DFT results

trigonal YMg4Te6 (P-3m1)
functional: DFT-r2SCAN
average volume per atom: 34.5 A^3/atom

monoclinic ZrGe8Si3Se24(311) (C2)
functional: r²SCAN+rVV10
specific surface energy: 0.55 J/m^2

monoclinic Na3Cd2SbO6 (C2/m)
functional: DFT-r2SCAN
average volume per atom: 12.6 A^3/atom

hexagonal Cs3Y2I9 (P6_3/mmc)
functional: DFT-HSE06
calculated electronic band gap: 3.60 eV

cubic RuTeSe (P2_13), neutral vacancy on the tellurium sublattice (VTe)
functional: r²SCAN+rVV10
change in total supercell magnetisation on introducing a vacancy: 0.00 μB

hexagonal Ru9Rh6PdAu8 (P-62m)
functional: DFT-r2SCAN
mass per unit volume: 14.87 g cm⁻³
formation energy with respect to competing phases: 60 meV atom⁻¹
atomization energy per atom: 4.99 eV per atom
electronic density of states at the Fermi level N(E_F): 0.87 per eV per atom

monoclinic Lu8Al4C9 (P2/m)
functional: DFT-r2SCAN
mass per unit volume: 8.81 g cm⁻³
formation energy with respect to competing phases: 43 meV atom⁻¹
atomization energy per atom: 6.08 eV per atom
electronic density of states at the Fermi level N(E_F): 0.31 per eV per atom

Sr7Bi2Sn23O32 (P1)
functional: DFT-r2SCAN
average volume per atom: 18.8 A^3/atom